When a (210)-oriented AgSe2 surface (Pa-3) is calculated with DFT (r2SCAN), the surface energy σ is 0.4 J/m².
When a (111)-oriented Al6PdSr surface (P4/mmm) is calculated with DFT (r2SCAN), the surface energy σ is 1.2 J/m².
When a (10-14)-oriented rhombohedral bismuth iron oxide surface is calculated with r2SCAN+U, the surface energy σ is 1.0 J/m².
We ran DFT (r2SCAN) on a (103)-oriented AlH2Sc2 surface (I4/mmm) and found that its surface energy σ is 1.3 J/m².
We ran DFT (r2SCAN) on a (0001)-oriented CuO2Zr4 surface (P63/mmc) and found that its surface energy σ is 1.0 J/m².
When a (010)-oriented Hg3I4In surface (Cmcm) is calculated with r2SCAN+rVV10, the surface energy σ is 0.2 J/m².
When the (100) surface of Sc5Co2 (C2/c) (no spin) is calculated with DFT (r2SCAN), the surface energy σ is 1.4 J/m².
When the (2-1-12) surface of LaHfSbO6 (P312) is calculated with DFT (r2SCAN), the surface energy σ is 1.1 J/m².